Calculated properties

| compound | method | result |
|---|---|---|
| CaO(100) with a RbCl(100) overlayer | r²SCAN+rVV10 | separation work 0.269 J/m2; minimum distance across the interface d_min 3.08 Å; interface dipole potential -0.681 eV |
| MgO(100) with a CsF(100) overlayer | r²SCAN+rVV10 | separation work 0.462 J/m2; minimum distance across the interface d_min 2.23 Å; interface dipole potential -2.51 eV |
| Cmc21 Zn2PN3(100) on Pna21 ZnSiN2(010) | r²SCAN+rVV10 | separation work 3.71 J/m2; minimum distance across the interface d_min 1.84 Å; interface dipole potential -1.47 eV |
| Pd(110) with a Mo(110) overlayer | r²SCAN+rVV10 | separation work 4.80 J/m2; minimum distance across the interface d_min 2.53 Å; work function of the film minus that of the substrate -0.230 eV |